[r2SCAN] rutile TiO2 [P42/mnm]: density ρ = 4.25 g/cm3, E_compound − E_competing phases = 14 meV atom⁻¹, cohesive energy = 6.76 eV/atom [expt.: density = 4.2 g/cm³ (rutile, 293 K), cohesive energy = 6.63 eV per atom (rutile)]